Calculated properties

Ca-Ni-In compound CaNi5In7 (Imm2)
functional: r2SCAN
average volume of calcium atoms by Bader partitioning: 13.6 Å3
average volume of nickel atoms by Bader partitioning: 14.9 Å3
average volume of indium atoms by Bader partitioning: 20.1 Å3